First-principles data

TiMoAlC in P6₃mc, (11-20)-oriented surface, t_film = 6.0 Å | HISS | work function: 3.55 eV
In3Se2S2 in C2/m, (001) surface, 19.9 Å film | r2SCAN+SOC | theoretical band gap: 0.00 eV
RuNiCu in P3m1, Ag incorporated on the Ru sublattice, substitution level 1/9 | optB86b-vdW | density of states within about 0.4 eV of the Fermi level: 1.182 states/eV per atom
Al₃B₃P₄As₂ in Cm, Ni incorporated on the Al sublattice (site 1 of 3), substitution level 1/6 | HSE06 | substitution energy: 0.71 eV
Fe2CoNi3 in P-3m1, (11-20) surface, 3.7 Å film | PBEsol | work function: 4.46 eV
NbW₃Co₈ in P-4m2 | r2SCAN+rVV10 | net magnetic moment: 1.31 μB per atom
Hf₂Sn in I4/mmm, (001)-oriented surface, t_film = 4.8 Å | PBEsol | work function: 3.53 eV
LaIrO4 in P21/c | BLYP | density of states within about 0.4 eV of the Fermi level: 0.662 states/eV per atom